Calculated properties

crystal; space group; case; functional; result
PtGe2; Pnnm, No. 58; neutral vacant platinum site, simulation box of 24 atoms; WC; mean density of states in a window of roughly ±0.4 eV centred on E_F 0.388 states/eV per atom
Ti2ZrHfO8; P2, No. 3; neutral zirconium on the titanium site (site 2 of 2), supercell size: 24 atoms, reference: pure elements; DFT-r2SCAN; defect formation enthalpy ΔH_f -1.21 eV